Computed values

rev-vdW-DF2 run on reaction Mo(CH2CHCH2)Cp(CO)2* + O* → Mo(CH2CHCH2)Cp(CO)* + CO2* on Mo(111) (remark: this method missed its lab check; the barrier may be far too high, as the path may not begin at the reactant's lowest pose; only an estimate, as no saddle converged) finished: ETS − EIS, with the reactants adsorbed separately as the initial state = 1.95 eV
r2SCAN-D4//ωB97X-D3(BJ) run on the reactant complex of the gas-phase protolysis Mo(NH2)3Cl2 + NH3 → Mo(NH2)4Cl + HCl, doublet (remark: not checked against measurements) finished: ΔH_298 with respect to the isolated reactants = -50.1 kJ mol⁻¹
r²SCAN run on amorphous indium gallium zinc oxide with an atomic ratio of In:Ga:Zn = 2:1:3, O atom (bonded to 4 Zn; 3.24 Å from the defect) at interstitial H (charge -1; as H on metal; nearest metals Zn at 1.6 Å, In at 1.9 Å, In at 3.1 Å, In at 3.3 Å and Zn at 3.5 Å) (remark: not checked against measurements; a learned potential made the glass; usually not the lowest form at this charge; without the cell's charged background, about 0.2 eV higher per unit of positive charge; with the core hole its sign may differ) finished: initial-state O 1s binding energy relative to the average for oxygen in the defect-free film = 0.19 eV, initial-state oxygen 1s core-electron binding energy minus that of the same atom without the defect = -0.24 eV
RPBE//rev-vdW-DF2 run on reaction Ru(Me-amd)2(CO)2* → Ru(Me-amd)2(CO)* + CO* on Ru(0001) precovered with 23.9 B per nm², 1.59 nm² cell, Me-amd: N,N'-dimethylacetamidinate (remark: the surface itself rearranges; the barrier may be too high, as the path starts above the reactants' lowest state; the search may have missed a lower arrangement of the layer) finished: transition-state energy relative to the adsorbed reactant = 3.70 eV
G0W0@ωB97X-D3(BJ)//ωB97X-D3(BJ) run on gaseous AsO2, name: arsenic dioxide (remark: not checked against measurements) finished: BE of occupied level 1 (levels counted from the highest, degeneracies grouped) = 11.5 eV, BE of occupied level 2 (levels counted from the highest, degeneracies grouped) = 11.7 eV, BE of occupied level 3 (levels counted from the highest, degeneracies grouped) = 12.1 eV, BE of occupied level 4 (levels counted from the highest, degeneracies grouped) = 12.5 eV, BE of occupied level 5 (levels counted from the highest, degeneracies grouped) = 13.9 eV, BE of occupied level 6 (levels counted from the highest, degeneracies grouped) = 14.0 eV
HSE06 ΔSCF on r2SCAN geometries run on amorphous indium gallium oxide with an atomic In:Ga ratio of 1:2, defect-free, quenched sample 6 (remark: such values missed their lab check; a learned potential made the glass) finished: offset of the average oxygen 1s minus indium 3d binding-energy difference from the crystalline In₂O₃ value = 0.30 eV, change in the mean core-level separation Eb(O 1s) − Eb(Ga 2p) compared with the β-Ga₂O₃ crystal = -0.16 eV
B2GP-PLYP-D3(BJ)//ωB97X-D3(BJ) run on gas-phase dissociation MnCp(CO)2(PH3) → MnCp(CO)2 + PH3 (remark: not checked against measurements; the double hybrid and the other functionals disagree; a ground state's spin is unsure; spin-contaminated) finished: bond dissociation energy (BDE) at 0 K = 2.80 eV
PBE0-D3(BJ) on r2SCAN+rVV10 geometries run on InGaZnO₄ (amorphous), reaction In-O + H2S → In-SH + H-O of one molecule with one In-O bond, at one 2.19 Å bond picked as typical, with the attacked In bonded to 6 O, and the leaving O to 4 In at angles of 108°, 112° and 139° to the bond (remark: not checked against measurements; a learned potential made the glass; other bonds change too; the search is unsure in glasses with a metal) finished: reactant complex energy with respect to the isolated molecule and the empty glass = 2.21 eV